According to r2SCAN+rVV10, monoclinic CuPuCl4 (C2/c, monoclinic) has a conduction-band effective mass along c of 4.8 m₀ and an electron effective mass along the b axis of 5.6 m₀.
According to r2SCAN+rVV10, triclinic C12H18Cu4I4N4 (P-1, triclinic) has an effective electron mass at 3° to the a direction of 0.44 m₀, an effective electron mass at 19° to the ab-plane normal of 1.7 m₀ and an effective electron mass along a direction 19° from [010] of 4.5 m₀.
According to r2SCAN+rVV10, C7H7MnN7O (Cc) has an effective electron mass at 5° to the ab-plane normal of 4.7 m₀, an effective electron mass at 5° to the a direction of 11 m₀ and an electron effective mass along the b axis of 17 m₀.
According to r2SCAN, monoclinic CdZnO2 (Cm, monoclinic) has an effective electron mass at 5° to the ab-plane normal of 0.11 m₀, an effective electron mass at 5° to the a direction of 0.13 m₀ and an electron effective mass along the b axis of 0.14 m₀.